Calculated properties

[vdW-DF3-opt2] scheelite-type zirconium silicate: calculated smallest direct gap = 4.327 eV